Compound	Space group	System	Method	Result
CoIr2PdSi4	Pm	-	r²SCAN	computed band gap 0.00 eV
Hf2Sc4CuAu	Pmmm	2 + 2 superlattice	PET-OMat-S (machine-learned potential)	formation energy per atom -0.24 eV atom⁻¹
WGe2 (tungsten digermanide)	I4/mmm	-	GGA-PBEsol	DOS near E_F (about ±0.4 eV) 0.276 states/eV per atom
Na4SiGeO6	Cm	2/2 SL	r²SCAN	cell volume per atom 13.2 Å³ per atom